Calculated properties

According to GGA-PBE, a neutral Al vacancy (next to 8 Al, 1 Nb, 1 Ti and 2 W) in TiNbW2Al12 (I4/mmm) (32-atom cell, from the pure elements) (remark: doubtful: it includes the strain energy of another functional's geometry) has a ΔEf of 1.65 eV.